DFT results

clean Ru(0001), reaction triazole → C2H2N3* + H* (by N-H scission; triazole = 1,2,4-triazole), 1.01 nm² supercell, gas pressure 10 Pa / transition-state theory on r²SCAN+rVV10 (remark: this method missed its lab check on sticking probabilities; with estimated vibrations) / log10 of the forward prefactor in s⁻¹ at 250 °C, with the adsorbed state as the initial state: 14.1 / log10 of the first-order rate constant for reaction of the adsorbed species, in s⁻¹, at 250 °C: 8.7
bare W(110), reaction HfCp(NMe2)3 → C11H22HfN3* + H* (by C-H scission; HfCp(NMe2)3 = (cyclopentadienyl)tris(dimethylamido)hafnium) at a full inhibitor layer of pyrrole (bound by pyrrole → C4H4N* + ½ H2; 4.7 per nm²), 1.48 nm² cell, gas at 10 Pa / transition-state theory on r²SCAN+rVV10 (remark: not checked against measurements; with estimated vibrations) / log10 of the forward prefactor in s⁻¹ at 250 °C, with the adsorbed state as the initial state: 8.2 / log10 of the first-order rate constant for reaction of the adsorbed species, in s⁻¹, at 250 °C: -8.6
a-Si3N4 with 4.3 NH2/nm² and 4.3 NH/nm², reaction [C5H7O2]* + RuCp2 → C5H5* + [C5H7O2]Ru(C5H5) (RuCp2 = bis(cyclopentadienyl)ruthenium) at a full inhibitor layer of acetylacetone (enol) (bound by Hacac + NH2* → C5H7O2* + NH3; 3.4 per nm²), 1.16 nm² supercell, gas pressure 10 Pa / transition-state theory on r²SCAN+rVV10 (remark: not checked against measurements; from a constrained structure, not a true saddle; its edge-sharing tetrahedra may be unusually reactive; one patch of a glass that a learned potential made; the slab has a lower form; with estimated vibrations) / log10 of the forward prefactor in s⁻¹ at 250 °C, with the adsorbed state as the initial state: 11.8 / log10 of the first-order rate constant for reaction of the adsorbed species, in s⁻¹, at 250 °C: -55.5
clean Mo(110), reaction [C5H7O2]* + Hf(NMe2)4 → NMe2* + [C5H7O2]Hf(NMe2)3* (Hf(NMe2)4 = tetrakis(dimethylamido)hafnium) at a full inhibitor layer of acetylacetone (enol) (bound by Hacac → C5H7O2* + ½ H2; 3.3 per nm²), 1.54 nm² supercell, gas pressure 10 Pa / transition-state theory on r²SCAN+rVV10 (remark: not checked against measurements; a higher saddle may lie on the way; an unconfirmed saddle; with estimated vibrations) / log10 of the forward prefactor in s⁻¹ at 250 °C, with the adsorbed state as the initial state: 9.1 / log10 of the first-order rate constant for reaction of the adsorbed species, in s⁻¹, at 250 °C: -17.6
amorphous HfO2 with 6.7 OH per 100 Å² of surface, reaction MoCl5 → MoCl4* + Cl* at a full inhibitor layer of aniline (bound by aniline + OH* → C6H6N* + H2O; 4.2 per nm²), less one molecule per cell,, 1.19 nm² supercell, gas pressure 10 Pa / transition-state theory on r²SCAN+rVV10 (remark: not checked against measurements; from a constrained structure, not a true saddle; one patch of a glass that a learned potential made; with estimated vibrations) / log10 of the forward prefactor in s⁻¹ at 400 °C, with the adsorbed state as the initial state: 13.5 / log10 of the first-order rate constant for reaction of the adsorbed species, in s⁻¹, at 400 °C: 8.4
hydroxylated m-ZrO2(-111), bridging OH coverage 4.5 nm⁻², reaction C4H12NSi* + H2O → C4H13NOSi + H* at a full inhibitor layer of bis(dimethylamino)dimethylsilane (bound by SiMe2(NMe2)2 + H* → SiC4H12N* + C2H7N; 2.3 per nm²), 1.33 nm² supercell, gas pressure 10 Pa / transition-state theory on r²SCAN+rVV10 (remark: this method missed its lab check on layers' densities and losses; a higher saddle may lie on the way; with estimated vibrations) / log10 of the forward prefactor in s⁻¹ at 250 °C, with the adsorbed state as the initial state: 12.3 / log10 of the first-order rate constant for reaction of the adsorbed species, in s⁻¹, at 250 °C: -1.3
amorphous Ta2O5 with 4.7 OH per 100 Å² of surface, reaction O-H* + Ru(EtCp)2 → O-Ru(EtCp)* + EtCpH (Ru(EtCp)2 = bis(ethylcyclopentadienyl)ruthenium) at a full inhibitor layer of butylphosphonic acid (bound by BuPO3H2 + OH* → PC4H10O3* + H2O; 4.7 per nm²), less one molecule per cell,, 1.27 nm² supercell, gas pressure 10 Pa / transition-state theory on r²SCAN+rVV10 (remark: not checked against measurements; from a constrained structure, not a true saddle; one patch of a glass that a learned potential made; the reference layer relaxed to a lower form; the slab has a lower form; with estimated vibrations) / log10 of the forward prefactor in s⁻¹ at 250 °C, with the adsorbed state as the initial state: 12.0 / log10 of the first-order rate constant for reaction of the adsorbed species, in s⁻¹, at 250 °C: -16.1
pristine (100) surface of TiN, reaction BuCN → C5H8N* + H* (by C-H scission, with the H going to the surface's N; BuCN = pentanenitrile), 1.16 nm² supercell, gas pressure 10 Pa / transition-state theory on r²SCAN+rVV10 (remark: this method missed its lab check on sticking probabilities; with estimated vibrations) / log10 of the forward prefactor in s⁻¹ at 250 °C, with the adsorbed state as the initial state: 12.6 / log10 of the first-order rate constant for reaction of the adsorbed species, in s⁻¹, at 250 °C: 3.1
bare Cu(111), reaction SiH3(NSi2H6) → SiH3* + NSi2H6*, 0.88 nm² cell, gas at 10 Pa / transition-state theory on r²SCAN+rVV10 (remark: this method missed its lab check on sticking probabilities; with estimated vibrations) / log10 of the forward prefactor in s⁻¹ at 250 °C, with the adsorbed state as the initial state: 13.0 / log10 of the first-order rate constant for reaction of the adsorbed species, in s⁻¹, at 250 °C: 3.3
amorphous SiO2 with 4.1 OH per nm², reaction [C2H3O2]* + MoO2Br2 → Br* + [C2H3O2]MoO2Br at a full inhibitor layer of acetic acid (bound by AcOH + OH* → C2H3O2* + H2O; 3.4 per nm²), less one molecule per cell,, 1.45 nm² cell, gas at 10 Pa / transition-state theory on r²SCAN+rVV10 (remark: not checked against measurements; one patch of a glass that a learned potential made; the slab has a lower form; with estimated vibrations) / log10 of the forward prefactor in s⁻¹ at 400 °C, with the adsorbed state as the initial state: 13.2 / log10 of the first-order rate constant for reaction of the adsorbed species, in s⁻¹, at 400 °C: -1.4
amorphous Al2O3 with 7.2 OH per 100 Å² of surface, reaction O-[C3H9Si]* + MoO2Cl2 → O-MoOCl2(O[C3H9Si])* at a full inhibitor layer of (dimethylamino)trimethylsilane (bound by SiMe3(NMe2) + H* → SiC3H9* + C2H7N; 2.7 per nm²), 1.11 nm² supercell, gas pressure 10 Pa / transition-state theory on r²SCAN+rVV10 (remark: not checked against measurements; one patch of a glass that a learned potential made; the slab has a lower form; with estimated vibrations) / log10 of the forward prefactor in s⁻¹ at 400 °C, with the adsorbed state as the initial state: 11.5 / log10 of the first-order rate constant for reaction of the adsorbed species, in s⁻¹, at 400 °C: 3.3
amorphous MoO3 with 4.1 OH per nm² (a model of molybdenum's native oxide), reaction butanal → butanal* (bound by its C and its O), 1.46 nm² cell, gas at 10 Pa / transition-state theory on r²SCAN+rVV10 (remark: this method missed its lab check on sticking probabilities; a lower path may exist; one patch of a glass that a learned potential made; with estimated vibrations) / log10 of the forward prefactor in s⁻¹ at 250 °C, with the adsorbed state as the initial state: 11.8 / log10 of the first-order rate constant for reaction of the adsorbed species, in s⁻¹, at 250 °C: 0.3